Simulation summary

Within r2SCAN+rVV10 with HSE06 band edges, a tin monovacancy in BaZnSnS4 [Fdd2, #43] (16b site (0.07, 0.38, 0.29), under growth conditions most favorable to the defect) (remark: further charges may be stable) is found to have a formation energy with Fermi level at valence band top (charge -4) of 12.54 eV. The (010) surface of LuBiO3 [Pnma] (ending in half a plane of BiO over O) was studied in DFT-r2SCAN, where its empty surface states below conduction bottom equals 0.13 eV and its tensile surface stress averaged over directions equals 1.5 N/m. Within DFT-HSE06, boron substituting for magnesium next to gallium substituting for magnesium in MgO is found to have a binding energy (positive if they attract) (B_Mg(+1) + Ga_Mg(+1) → B_Mg–Ga_Mg(+2)) of 0.02 eV and a binding energy (positive if they attract) (B_Mg(+1) + Ga_Mg(-1) → B_Mg–Ga_Mg(0)) of 1.19 eV. B on Sn's site in Sr2Sn [Pnma] was studied in r2SCAN with HSE06 band edges, where its transition level above valence band (0/-1) equals 0.50 eV and its transition level below conduction band (0/-1) equals 0.09 eV. The (11-1) face of Mg2Sn2AsP3 [C2, #5] (outermost layer MgSnP2, subsurface MgSnAsP, from the bulk band edges) was studied in r2SCAN+rVV10, where its ionization energy equals 5.62 eV. Within r2SCAN+U, the random-alloy phase of Ta2V0.5Co0.5O6 [P4_2/mnm, #136] is found to have a mixing energy of 0.1 meV/atom, an interaction parameter of 0.004 eV per shared site, a net spin moment of 0.00 μB/atom, a density of 8.20 g/cm³ and a volume above Vegard's law of 0.0 %. The (101) surface of LaAg2 [Imma] (ending in 2 Ag over La) was studied in DFT-r2SCAN, where its outer atoms move out from slab middle (Ag) equals -0.01 Å. Interstitial V in brannerite-type ZnV2O6 [C2/m] was studied in r2SCAN with HSE06 band edges (remark: further charges may be stable), where its transition level above valence band (+5/+4) equals 1.63 eV, its transition level below conduction band (+5/+4) equals 2.18 eV, its transition level above valence band (+4/+3) equals 1.94 eV, its transition level below conduction band (+4/+3) equals 1.87 eV, its transition level above valence band (+3/+2) equals 2.03 eV and its transition level below conduction band (+3/+2) equals 1.79 eV. Within DFT-HSE06, the (101) face of La2AgBiS5 [Pnma, #62] (outermost layer 2 S, subsurface S, from the bulk band edges) is found to have an electron affinity of 4.34 eV. Within r2SCAN with HSE06 band edges, germanium on the nitrogen site in γ-Ge3N4 [Fd-3m, #227] is found to have an emission width at 300 K (hole capture at charge -1) of 0.50 eV. Within DFT-HSE06, vacancy-assisted diffusion of substitutional nitrogen on oxygen sites in rutile TiO2 (q = +1) (remark: The test that the top is a first-order saddle didn't settle) is found to have a migration barrier (in all three dimensions) of 1.43 eV and a top of the highest hop in which the guest moves of 1.38 eV. Within DFT-r2SCAN, the (001) face of V3Te4 [C2/m, #12] (outermost layer Te, subsurface VTe) is found to have a surface energy of 0.25 J/m2. Within r2SCAN+rVV10, PaHS2 [R3m, #160] is found to have an exfoliation energy of 17.7 meV/Å², an exfoliation energy of 55 meV/atom and a layer ionisation energy of 7.36 eV. Gallium vacancy diffusion in Ga3O3(PO4) [R3m, #160] (ion charge: 3, path: the easiest) was studied in r2SCAN on a learned potential's paths, where its migration barrier equals 0.72 eV. A germanium monovacancy in Cd2GeSiP4 [I-4, #82] was studied in r2SCAN with HSE06 band edges, where its transition level above valence band (+2/+1) equals 0.62 eV, its transition level below conduction band (+2/+1) equals 1.47 eV, its transition level above valence band (+1/0) equals 0.63 eV, its transition level below conduction band (+1/0) equals 1.45 eV, its transition level above valence band (0/-1) equals 1.61 eV and its transition level below conduction band (0/-1) equals 0.48 eV. A copper monovacancy in Cu2BeSiSe4 [I-42m, #121] (in the growth environment that most promotes this defect) was studied in r2SCAN with HSE06 band edges, where its formation energy with Fermi level in mid gap equals -0.18 eV. Within r2SCAN+rVV10, EuAl2Cl8 [P2/c] is found to have a layer electron affinity of 2.22 eV, a layer net moment of 7 μB per formula unit, a layer thickness between outermost nuclei of 4.95 Å, a layer spacing in the crystal of 6.68 Å and a shortest contact between layers of 3.67 Å. Within DFT-r2SCAN, the dilute limit of Ba doping in Fe2MnAl [I4mm, #107] (remark: it replaces Al; with a chemical potential of -0.63 eV for the replaced atom) is found to have a heat of solution from its element of 5.21 eV. Within DFT-r2SCAN, a neutral Ag vacancy in Ag3AsS3 [R3c] (Ag-rich) is found to have a defect formation energy of 0.29 eV. Within r2SCAN with HSE06 band edges, Cl on O's site in Rb2WO4 [C2/m] (site 8j at 0.14 0.27 0.08) (remark: further charges may be stable) is found to have a transition level above valence band (+1/0) of 4.14 eV, a transition level below conduction band (+1/0) of 2.03 eV, a transition level above valence band (0/-1) of 5.10 eV and a transition level below conduction band (0/-1) of 1.07 eV. Within r2SCAN with HSE06 band edges, carbon substituting for nitrogen in MgGa2SiN4 [I-42m, #121] (in the growth environment that most promotes this defect) is found to have a formation energy with Fermi level at valence band top (charge +3) of 1.94 eV, a formation energy with Fermi level at valence band top (charge +2) of 1.77 eV, a formation energy with Fermi level at valence band top (charge +1) of 2.07 eV, a formation energy with Fermi level at valence band top (charge 0) of 2.49 eV and a formation energy with Fermi level at valence band top (charge -1) of 4.55 eV. Within DFT-HSE06, the (100) face of Ba2MnUO6 [Fm-3m, #225] (outermost layer a half-occupied layer of Ba2O2, subsurface MnUO4, from the bulk band edges) is found to have an ionization energy of 3.32 eV. Within DFT-HSE06, magnesium substituting for silicon next to a silicon monovacancy in 4H-SiC [P6_3mc, #186] (remark: Mg_Si–v_Si(0) can rearrange into a lower defect; Mg_Si–v_Si(-1) can rearrange into a lower defect; the host may rearrange around Mg_Si–v_Si(-1); Mg_Si–v_Si can rearrange into a lower defect) is found to have a transition level above valence band (0/-1) of 1.52 eV and a transition level below conduction band (0/-1) of 1.62 eV. The random-alloy phase of GdGa0.5Al0.5O3 [Pnma, #62] was studied in DFT-r2SCAN, where its mean sizes of spin moments in atomic spheres (Gd) equals 6.86 μB.